Computed values

rev-vdW-DF2 gives Si$_2$Cl$_6$ on Si-terminated tetragonal MoSi$_2$(112) with 4.8 preadsorbed I atoms per nm² (A = 1.24 nm²) a d(Cl–Si) in the adsorbate of 2.05 Å and a Si–Si bond length in the adsorbate of 2.35 Å.